DFT results

According to DFT-PBEsol, tetragonal CaAl₂ZrO₆ in P4/mmm, #123 has a ΔHf of -3.06 eV/atom. According to PET-OMat-S (machine-learned potential), orthorhombic FeOF in Pmn2₁, #31 (-2.4% biaxial strain in the (001) plane) has a mean atomic volume of 11.4 Å3/atom. According to DFT-PBE, Hf2GeSiO8 in I-4 (+2.4% biaxial strain in the (110) plane) has an average electron effective mass of 1.11 mₑ. At the DFT-PBEsol level, rhombohedral CsKH₆HfO₆ in R3, #146 (remark: doubtful: it relaxed to a cell whose proportions differ from the given one's by over 8%) shows a theoretical electronic band gap of 4.68 eV. According to MACE-MPA-0 (machine-learned potential), hexagonal WN in P6₃mc, #186 (+1% biaxial strain in the (0001) plane) has a strain energy of 3.270 meV/atom and an avg. in-plane stress (+ = tension) of 3.758 GPa. According to optB86b-vdW, cubic In₂Sn in Fm-3m, #225 (on the lattice of Mg2Sn) (remark: doubtful) has a D(E) averaged from about 0.2 eV below to about 0.2 eV above EF of 0.200 states/eV per atom. According to DFT-PBEsol, bct Sn in I4/mmm has a bulk modulus B0 of 56 GPa. In the lab, it shows a bulk modulus of 56.65 GPa (body-centered tetragonal, high-pressure phase, extrapolated to zero pressure, diamond anvil XRD). According to SevenNet-l3i5 (machine-learned potential), tetragonal HfTa₃NbC₅ in I4mm, #107 has a bulk modulus B0 of 297 GPa.